Simulation summary

| compound | space group | system | theory | RPA-corrected E$_f$(V_Pt) [eV] |
|---|---|---|---|---|
| tetragonal Pt$_5$TaSi | P4/mmm | neutral platinum vacancy defect (Vac$_{\mathrm{Pt}}$) | r²SCAN with the RPA's correction | 1.58 |
| L12 Pt3Zn | Pm-3m | neutral Pt vacancy | r²SCAN with the RPA's correction | 1.74 |